According to HSE06 on r2SCAN geometries, the P recoil in InP (space group F4̄3m) (single 14.3 eV recoil along [-0.2 -1 -0.57] in a 144-atom cell at 0 K, 4-fold In coordination, launched 29° from the vector to a bonded neighbour, initial line of flight passing 1.2 Å from the In atom 2.2 Å ahead) (remark: not checked against measurements) has a maximum potential energy along the trajectory relative to the perfect crystal of 12.54 eV.
According to r2SCAN molecular dynamics, the O recoil in InGaZnO₄ (layered, Ga/Zn ordered, cell edges b < a < c, bound to 1 Ga and 3 In, 182 atoms in the cell, 0 K, PKA direction [-1 0.49 -0.37] (60° from the nearest bond direction), aimed 0.8 Å wide of the Zn atom 3.7 Å ahead, one 20.6 eV recoil trajectory) (remark: may be off, as a trajectory didn't conserve energy well; may depend on the k-points and the cell's size) has an E_pot(t = 28.47 fs) − E_pot(perfect crystal) of 9.51 eV, an E_pot(t = 41.26 fs) − E_pot(perfect crystal) of 12.65 eV, an E_pot(t = 63.08 fs) − E_pot(perfect crystal) of 13.75 eV, an E_pot(t = 92.71 fs) − E_pot(perfect crystal) of 14.69 eV, an E_pot(t = 139.7 fs) − E_pot(perfect crystal) of 15.79 eV and an E_pot(t = 209.96 fs) − E_pot(perfect crystal) of 12.98 eV.
At the r2SCAN molecular dynamics level, the N recoil in BN (hexagonal BN structure, bonded to 3 B, 192-atom cell at 0 K, at r2SCAN+rVV10's lattice, kicked about 3° off [-1010], 3° from pointing at a bonded neighbour, on a line that passes 0.1 Å from the B atom 1.4 Å ahead, one trajectory after a recoil of 88.7 eV) shows an E_pot(t = 2.27 fs) − E_pot(perfect crystal) of 38.32 eV, an E_pot(t = 3.75 fs) − E_pot(perfect crystal) of 24.68 eV, an E_pot(t = 5.07 fs) − E_pot(perfect crystal) of 19.09 eV, an E_pot(t = 7.7 fs) − E_pot(perfect crystal) of 28.15 eV, an E_pot(t = 11.78 fs) − E_pot(perfect crystal) of 33.33 eV and an E_pot(t = 17.43 fs) − E_pot(perfect crystal) of 37.90 eV.
According to RPBE on r2SCAN geometries, the N recoil in Si₂N₂O (sinoite structure with c < b < a, coordination 3 Si, 200-atom supercell at 0 K, recoil ≈3° away from [1̄00], 76° from the nearest bond vector, path missing the N atom 3.9 Å ahead by 0.2 Å, one trajectory with a 18.8 eV recoil) (remark: not checked against measurements) has a maximum potential energy along the trajectory relative to the perfect crystal of 15.06 eV.